Computed values

| Crystal | Symmetry | System | Method | Remark | Result |
|---|---|---|---|---|---|
| hexagonal SbNbC2 | No. 186 | using the SbVC2 cell parameters | DFT (LDA) | - | electronic density of states near the Fermi level (within about 0.2 eV) 0.417 states/eV per atom |
| PtNiAl2 | P4/mmm | - | DFT-PBE | - | electronic density of states near the Fermi level (within about 0.2 eV) 0.383 states/eV per atom; average vF 7.563 10⁵ m/s |
| Pt2GeSi | Pmn21 | - | DFT-PBEsol | - | electronic density of states near the Fermi level (within about 0.2 eV) 0.229 states/eV per atom |
| orthorhombic Ni2CoIn3 | No. 65 | - | DFT-PBEsol | doubtful: the average over energy may be far from the value at the Fermi level itself, and can even change the other way | electronic density of states near the Fermi level (within about 0.2 eV) 0.619 states/eV per atom |
| SnGe4 | I-4m2 | - | DFT-PBE | - | electronic density of states near the Fermi level (within about 0.2 eV) 0.065 states/eV per atom |
| rhombohedral RhCo | No. 166 | under 3 GPa pressure | rSCAN | - | electronic density of states near the Fermi level (within about 0.2 eV) 1.053 states/eV per atom; average vF 4.166 10⁵ m/s; spin polarization near EF -60.88 %; maximum local spin moment 2.094 μB |
| orthorhombic SnHgSeTe | No. 25 | +1.5% uniaxial deformation along [010] | PBE+SOC | - | electronic density of states near the Fermi level (within about 0.2 eV) 0.181 states/eV per atom; average vF 6.198 10⁵ m/s; E(ε) − E(0) 1.838 meV per atom; σ (uniaxial, tension positive) 1.260 GPa |
| Ga2STe2 | - | two-dimensional structure, using the Sb2STe2 cell parameters | DFT-PBEsol | - | electronic density of states near the Fermi level (within about 0.2 eV) 0.607 states/eV per atom |
| cubic WNb | No. 221 | under 4 GPa pressure | WC | - | electronic density of states near the Fermi level (within about 0.2 eV) 0.583 states/eV per atom; average vF 8.232 10⁵ m/s |
| C15 YIr2 | No. 227 | -1.5% (001) biaxial strain, out-of-plane dimension fixed | LDA (VWN) | - | electronic density of states near the Fermi level (within about 0.2 eV) 0.576 states/eV per atom |
| monoclinic PdPt3GeSi3 | No. 6 | using the PdNi3GeSi3 cell parameters | DFT-PBE | - | electronic density of states near the Fermi level (within about 0.2 eV) 0.219 states/eV per atom |
| trigonal BaGa2H2 | No. 164 | - | DFT (r2SCAN) | - | electronic density of states near the Fermi level (within about 0.2 eV) 0.042 states/eV per atom |
| monoclinic PdNi3Ge4 | No. 6 | -3% uniaxial deformation along [100], cell otherwise fixed | DFT (LDA) | - | electronic density of states near the Fermi level (within about 0.2 eV) 0.322 states/eV per atom |
| TaInSe2 | P-6m2 | +4.5% shear strain between [0001] and [1-100] | DFT-PBE | - | electronic density of states near the Fermi level (within about 0.2 eV) 0.457 states/eV per atom; average vF 4.466 10⁵ m/s; E(ε) − E(0) 0.578 meV per atom; shear stress 0.150 GPa |
| hcp Ru | P63/mmc | - | r²SCAN+D3(BJ) | - | electronic density of states near the Fermi level (within about 0.2 eV) 0.750 states/eV per atom; average vF 7.324 10⁵ m/s |
| monoclinic IrRu3Si4 | No. 6 | - | DFT (r2SCAN) | - | electronic density of states near the Fermi level (within about 0.2 eV) 0.445 states/eV per atom |
| beta-tin | No. 141 | under 1 GPa pressure | PBEsol+D3(BJ) | - | electronic density of states near the Fermi level (within about 0.2 eV) 0.456 states/eV per atom; average vF 13.09 10⁵ m/s |
| hexagonal VMoN2 | No. 187 | under biaxial strain of -1% in the (0001) plane | DFT-PBE | - | electronic density of states near the Fermi level (within about 0.2 eV) 0.500 states/eV per atom |
| trigonal PbGeSe3 | No. 156 | under biaxial strain of -3% in the (0001) plane | DFT-PBE | - | electronic density of states near the Fermi level (within about 0.2 eV) 0.360 states/eV per atom |
| monoclinic RuRh | No. 5 | under biaxial strain of +1% in the (010) plane | DFT (r2SCAN) | - | electronic density of states near the Fermi level (within about 0.2 eV) 0.962 states/eV per atom; mean in-plane stress σ∥ (positive = tensile) 5.992 GPa |
| hexagonal RuCu | No. 187 | - | DFT-PBEsol | - | electronic density of states near the Fermi level (within about 0.2 eV) 1.240 states/eV per atom; average vF 3.685 10⁵ m/s; ħω_p (directional average) 7.307 eV; ab-plane unscreened plasma frequency 7.919 eV; free-carrier plasma energy in the c direction 5.895 eV; direction-averaged ρλ 4.587 10⁻¹⁶ Ω m² |
| α-tungsten diphosphide | - | +1.6% uniaxial deformation along [010], cell otherwise fixed | DFT-PBEsol | - | electronic density of states near the Fermi level (within about 0.2 eV) 0.289 states/eV per atom; E(ε) − E(0) 3.686 meV per atom; σ (uniaxial, tension positive) 5.063 GPa |
| trigonal Pt3Se4Te2 | No. 164 | - | rev-vdW-DF2 | doubtful | electronic density of states near the Fermi level (within about 0.2 eV) 0.305 states/eV per atom |
| orthorhombic In2Sb2PAs3 | No. 25 | +2.25% [010]/[001] shear strain | DFT (r2SCAN) | doubtful | electronic density of states near the Fermi level (within about 0.2 eV) 0.228 states/eV per atom |
| rhombohedral Bi3Se4 | No. 166 | -0.8% uniaxial deformation along [11-20] | revPBE+D3(BJ) | - | electronic density of states near the Fermi level (within about 0.2 eV) 0.390 states/eV per atom |
| rhombohedral Ti5C2N3 | No. 166 | -3% (0001) biaxial strain, out-of-plane dimension fixed | DFT-PBEsol | - | electronic density of states near the Fermi level (within about 0.2 eV) 0.302 states/eV per atom; E(ε) − E(0) 40.62 meV per atom; mean in-plane stress σ∥ (positive = tensile) -24.06 GPa |
| hexagonal HfMnGe | No. 189 | - | WC | doubtful: the result may owe much to the strain of another method's geometry | electronic density of states near the Fermi level (within about 0.2 eV) 0.958 states/eV per atom; spin polarization near EF -42.74 %; maximum local spin moment 1.762 μB |
| orthorhombic WHfO4 | No. 65 | under 8 GPa pressure | DFT-PBEsol | - | electronic density of states near the Fermi level (within about 0.2 eV) 0.668 states/eV per atom |
| trigonal TaMo2N3 | No. 164 | under 9 GPa pressure | DFT-PBE | - | electronic density of states near the Fermi level (within about 0.2 eV) 0.566 states/eV per atom |
| TaVC2 | P-6m2 | -1% uniaxial strain along [0001] | MS2 | - | electronic density of states near the Fermi level (within about 0.2 eV) 0.444 states/eV per atom |
| orthorhombic PtSn4 | No. 68 | under biaxial strain of +1% in the (001) plane | DFT (r2SCAN) | - | electronic density of states near the Fermi level (within about 0.2 eV) 0.315 states/eV per atom; mean in-plane stress σ∥ (positive = tensile) 1.203 GPa |
| HfPd | Cmcm | - | DFT (r2SCAN) | - | electronic density of states near the Fermi level (within about 0.2 eV) 0.552 states/eV per atom; average vF 3.483 10⁵ m/s; melting temperature Tm 1519 K |